First-principles data

Au₂Pd₉Pt (P4/mmm), neutral Pd monovacancy (site 1 of 4), 24-atom cell, from the pure elements / r2SCAN+SOC (remark: doubtful: it includes the strain energy of another functional's geometry) / ΔEf 1.13 eV
InPt₃La₂Ge₄ (P4̄m2), neutral Ge monovacancy (site 1 of 3), 30-atom cell, from the pure elements / rev-vdW-DF2 (remark: doubtful: it includes the strain energy of another functional's geometry) / ΔEf 1.51 eV
Y2ScCu3 (P4/mmm), neutral Y vacancy, 24-atom cell, from the pure elements / r2SCAN+rVV10 (remark: doubtful) / ΔEf 2.26 eV
AlAg₂Pd₃ (C2/m), neutral Ag monovacancy (site 3 of 3), 36-atom cell, from the pure elements / HSE06 (remark: doubtful: it includes the strain energy of another functional's geometry) / ΔEf 1.31 eV
Zn₂CdSe₃, neutral Zn monovacancy in a sheet, 36-atom cell, from the pure elements / HSE06 (remark: doubtful: it includes the strain energy of another functional's geometry) / ΔEf 3.42 eV
FeCa₂SbO₆ (P2₁/c), neutral Sb on the Fe site, 40-atom cell, from the pure elements / GAM (remark: not the ground state; doubtful: it includes the strain energy of another functional's geometry) / ΔEf 0.54 eV
Cu₂Ag₃La₂ (C2/m), neutral N interstitial, 28-atom cell, from the pure elements / HSE06 (remark: doubtful: it includes the strain energy of another functional's geometry) / ΔEf -0.98 eV
Pd₅Zr₃ (P4/mmm), neutral Zr monovacancy (14-fold site), 32-atom cell, Zr-rich / PBEsol / ΔEf 3.16 eV